Calculated properties

Compound  System  Functional  Remark  Result
(101) surface of α-cristobalite SiO₂ with 4.9 Q³ silanols/nm²  band of the Si-O stretch of OH bonded to Si (mixed with the motion of the slab's own bonds; bend of OH bonded to Si; the higher in wavenumber of 2 such; 2 modes per cell) at the reacting site before the step O-MoCl4* + BEt3 → O-MoEtCl3* + BEt2Cl (earlier: MoCl5 binds at O-H and loses Cl as HCl), computational cell 1.6 nm² in area  r2SCAN+rVV10  such values missed their lab check in r2SCAN+rVV10  intensity-weighted band centre (harmonic) 969 1/cm; harmonic freq. (deuterated, H → D) 960 1/cm
4H-silicon carbide  carbon-oxygen pair (Cᵢ–Oᵢ), 4H polytype, charge -2, C1 symmetry, local vibrational mode: the 2nd highest of 4 found about its light atoms  HSE06 at r2SCAN's lattice  -  harm. freq. 1130 1/cm